Simulation summary

crystal, symmetry, system, theory, largest persistent d-electron local moment in the paramagnet [μ_B], maximum equal-time d-shell moment [μ_B]
F5 Mn1 Rb2, No. 123, using the Cs2MnF5 cell parameters, PBEsol+DMFT, 3.921, 3.971